DFT results

Task: estimate the HSE06 result for the neutral cadmium vacancy in CdCu2Yb5 [I4/mcm, #140] (32-atom simulation cell) (remark: doubtful).
Answer: DOS near E_F (about ±0.4 eV) 0.523 states/eV per atom

Task: estimate the optPBE-vdW result for SrGe2(11-20) [R-3m, #166] (slab thickness = 8.2 Å) (remark: doubtful: it includes the strain energy of another functional's geometry).
Answer: surface formation energy 0.75 J m⁻²

Task: estimate the r2SCAN result for a substitutional nitrogen impurity at the oxygen site (site 4 of 4) in Dion–Jacobson Nb2BiCsO7 (1 out of 28).
Answer: lattice constant a 11.54 Å, unit cell dimension b 5.432 Å, c 5.511 Å, mean distance between the dopant and its 2 nearest neighbours 2.094 Å and change in cell volume per atom 0.537 %

Task: estimate the WC result for the neutral lead vacancy (site 2 of 3) in SnCdPb3S5 [Cm, #8] (30-atom host supercell, chemical potentials taken from the elemental phases) (remark: doubtful: it includes the strain energy of another functional's geometry).
Answer: E_f 1.52 eV

Task: estimate the PBEsol result for Co substituting for Si in Hf5Si3 [P63/mcm] (1 in 12).
Answer: energy of substitution 1.98 eV

Task: estimate the r2SCAN result for a substitutional iron impurity at the palladium site (site 4 of 4) in ZnPd9Zr2 [P4/mmm, #123] (1 out of 36).
Answer: DOS near E_F (about ±0.4 eV) 0.365 states/eV per atom, spin polarisation of the electronic states near the Fermi level -9.13 %, total magnetic moment per cell 4.054 μ_B and maximum local spin moment 3.335 μ_B

Q: What does HSE06 give for W substituting for Hf (6-fold site) in Hf3Ge2 [P4/mbm] (1 in 18) (remark: doubtful: it includes the strain energy of another functional's geometry)?
A: The energy of substitution is 1.83 eV.

Q: What does r2SCAN give for MgZn2HgSeTe3 [Pm]?
A: The electron band mass is 0.12 m0.